DFT results

Compound; Space group; Case; Method; Remark; Result
BeZnSe₂; I4̄2d; temperature: 300; Boltzmann equation in PET-MAD, on a structure that the potential relaxed and DFT didn't; -; "average phonon thermal conductivity at 300 K from Boltzmann transport with an ML potential 18.37 W m-1 K-1; MLIP-BTE lattice thermal conductivity κL in the best-conducting direction at 300 K 18.72 W m-1 K-1; min. principal κL (300 K, BTE, MLIP) 17.67 W m-1 K-1; κL anisotropy (max/min) at 300 K from the phonon BTE with an ML potential 1.06; average isotopically pure lattice thermal conductivity at 300 K (BTE, machine-learning potential) 19.86 W m-1 K-1; average phonon linewidth-to-frequency ratio at 300 K from the Boltzmann transport equation with a machine-learned interatomic potential 0.51 %"
SnIn₃ZnP₅; C222; temperature: 300; Boltzmann equation in PET-MAD, on a structure that the potential relaxed and DFT didn't; -; "average phonon thermal conductivity at 300 K from Boltzmann transport with an ML potential 29.13 W m-1 K-1; MLIP-BTE lattice thermal conductivity κL in the best-conducting direction at 300 K 31.05 W m-1 K-1; min. principal κL (300 K, BTE, MLIP) 25.88 W m-1 K-1; κL anisotropy (max/min) at 300 K from the phonon BTE with an ML potential 1.20; average isotopically pure lattice thermal conductivity at 300 K (BTE, machine-learning potential) 31.02 W m-1 K-1; MLIP-BTE ratio of four-phonon to total scattering for heat-conducting modes at T = 300 K 21.8 %"
MgAl2GeAs4; I-42m; temperature: 300; Boltzmann equation in PET-MAD, on a structure that the potential relaxed and DFT didn't; -; "average phonon thermal conductivity at 300 K from Boltzmann transport with an ML potential 28.52 W m-1 K-1; MLIP-BTE lattice thermal conductivity κL in the best-conducting direction at 300 K 28.97 W m-1 K-1; min. principal κL (300 K, BTE, MLIP) 27.62 W m-1 K-1; κL anisotropy (max/min) at 300 K from the phonon BTE with an ML potential 1.05; average isotopically pure lattice thermal conductivity at 300 K (BTE, machine-learning potential) 29.06 W m-1 K-1; average phonon linewidth-to-frequency ratio at 300 K from the Boltzmann transport equation with a machine-learned interatomic potential 0.48 %"
VCs₄Se₄; P4̄3n; temperature: 300; Boltzmann equation in PET-OMat, on a structure that the potential relaxed and DFT didn't; without scattering by spins; "average phonon thermal conductivity at 300 K from Boltzmann transport with an ML potential 0.32 W m-1 K-1; MLIP-BTE lattice thermal conductivity κL in the best-conducting direction at 300 K 0.32 W m-1 K-1; min. principal κL (300 K, BTE, MLIP) 0.32 W m-1 K-1; κL anisotropy (max/min) at 300 K from the phonon BTE with an ML potential 1.00; average isotopically pure lattice thermal conductivity at 300 K (BTE, machine-learning potential) 0.34 W m-1 K-1; MLIP lattice thermal conductivity in the a direction at 300 K from the phonon BTE 0.32 W m-1 K-1"